We ran r2SCANh on LiNb2O5 [P21/c] and found that its maximum local magnetic moment is 0.36 Bohr magnetons, its saturation magnetization is 0.00 T and its energy by which FM order is favored over the best competing order is -1 meV per magnetic atom.

When RaCuCdF₇ [#14] is calculated with r2SCAN+U (remark: the magnetic order is undecided), the maximum local magnetic moment is 1.22 Bohr magnetons, the saturation magnetization is 0.16 T and the energy by which FM order is favored over the best competing order is 0.0 meV per magnetic atom.

When Sc₉Sn₃N₂ [#164] is calculated with r²SCAN (remark: the magnetic order is undecided), the maximum local magnetic moment is 0.26 Bohr magnetons, the saturation magnetization is 0.17 T, the magnitude of the spin polarisation P at the Fermi energy is 4 % and the energy by which FM order is favored over the best competing order is 1 meV per magnetic atom.

When Fe₂Al₃Si [#227] is calculated with r²SCAN, the maximum local magnetic moment is 1.27 Bohr magnetons, the saturation magnetization is 0.00 T, the magnitude of the spin polarisation P at the Fermi energy is 0.00 % and the energy by which FM order is favored over the best competing order is -39 meV per magnetic atom.

We ran HSE06 on CeU3O8 [Cmmm] (remark: the magnetic order is undecided) and found that its maximum local magnetic moment is 1.67 Bohr magnetons, its saturation magnetization is 0.43 T and its energy by which FM order is favored over the best competing order is 0.0 meV per magnetic atom.

We ran r2SCAN+U on NbVO₄ [#14] and found that its maximum local magnetic moment is 1.46 Bohr magnetons and its saturation magnetization is 0.00 T.

Measurements on Ho6Mn23 (Fm-3m) find a saturation moment per atom of 1.91 μB. We ran r²SCAN on Ho6Mn23 [Fm-3m] (remark: 4f moments left out) and found that its maximum local magnetic moment is 3.81 Bohr magnetons, its saturation magnetization is 0.80 T and its magnitude of the spin polarisation P at the Fermi energy is 80 %.

When MnTi₂S₆ [#162] is calculated with r²SCAN, the maximum local magnetic moment is 2.95 Bohr magnetons, the saturation magnetization is 0.00 T and the energy by which FM order is favored over the best competing order is -1 meV per magnetic atom.